Computed values

formula & case & theory & remark & reactive adsorption energy from the gas (negative if exothermic) [eV] \\
\hline
XeF$_{2}$ on fluorinated m-HfO$_{2}$(001) (7.6 bridging F/nm²) & coverage 0.95 per nm², reacted: split into Xe (unbound) and 2 × F (on Hf), 2 Xe-F bonds opened & RPBE-D3//r2SCAN+rVV10 & not checked against measurements; one of several forms of this termination; the surface is metastable, as it has a lower form; other products may be lower & -0.97 \\
ClF3 adsorbed on bare amorphous InGaZnO4 & coverage 0.86 per nm², reacted: split into F2Cl (on In and O) and F (on Zn), 1 Cl-F bond opened & r2SCAN+rVV10 & not checked against measurements; one small patch, and a learned potential made the glass; other products may be lower & -2.86 \\
HCHO-adsorbed α-cristobalite SiO$_{2}$ (101) surface, 4.9 single silanol groups/nm² & coverage 0.61 per nm², reacted: CH3O2 (with OH from the surface, on Si) & HSE06-D3//r2SCAN+rVV10 & the same calculation in r2SCAN+rVV10 missed its lab check; other products may be lower & -1.10 \\
CF$_{2}$ adsorption on Si(100)-2×1 with a single H on each atom of every dimer & coverage 0.85 per nm², reacted: CHF2 (with H from the surface, on Si) & RPBE-D3//r2SCAN+rVV10 & not checked against measurements; other products may be lower & -2.46 \\
Sn(NMe2)4 adsorbed on W(110), with half a layer of O in threefold hollows (2×1) & coverage 0.88 per nm², reacted: split into SnC6H18N3 (on W) and C2H6N (on W), 1 Sn-N bond opened & r2SCAN+rVV10 & not checked against measurements; other products may be lower & -2.74 \\
ZnEt2 adsorbed on fluorinated bixbyite In2O3(111), with 10.1 F per nm² & coverage 0.56 per nm², reacted: split into ZnC2H5 (on F) and C2H5 (on O), 1 Zn-C bond opened & RPBE-D3//r2SCAN+rVV10 & not checked against measurements; electrons probably enter the slab's conduction band, so it's sensitive to the cell and method; one of several forms of this termination; other products may be lower & -1.94 \\
HfCp2Me2 adsorbed on bare θ-TaN(0001), ending in Ta & coverage 1.12 per nm², reacted: split into HfC11H13 (on Ta) and CH3 (on Ta), 2 Hf-C bonds opened and 1 Hf-H bond formed & r2SCAN+rVV10 & this method missed its lab check; the surface is metastable, as it has a lower form; other products may be lower & -5.06 \\
SiH3(NMe2) adsorbed on Ru(0001), with a quarter layer of O in hcp hollows (2×2) & coverage 0.99 per nm², reacted: split into SiC2H7N (on Ru) and 2 × H (on Ru), 2 Si-H bonds opened & r2SCAN+rVV10 & not checked against measurements; other products may be lower & -3.16 \\
acetylacetone (enol) adsorbed on bare hexagonal La2O3(0001) & coverage 0.83 per nm², reacted: split into C5H7O2 (on La) and H (on O), 1 O-H bond opened & rev-vdW-DF2//r2SCAN+rVV10 & other products may be lower & -1.56 \\
F2 adsorbed on bare CoSi2(111), ending in a Si-Co-Si trilayer & coverage 0.91 per nm², reacted: split into 2 × F (on Si), 1 F-F bond opened & r2SCAN+rVV10 & not checked against measurements & -8.29 \\
SiH$_{2}$Cl$_{2}$ adsorbed at the bare (101) facet of anatase-phase TiO$_{2}$ & coverage 0.86 per nm², reacted: split into SiH2Cl (on O and Ti) and Cl (on Ti), 1 Si-Cl bond opened & rev-vdW-DF2//r2SCAN+rVV10 & not checked against measurements; other products may be lower & -1.28 \\
F$_{2}$ on the bare MgO(100) surface & coverage 0.71 per nm², reacted: split into 2 × F (on Mg), 1 F-F bond opened & ωB97M-V//r2SCAN+rVV10 & not checked against measurements & -4.24 \\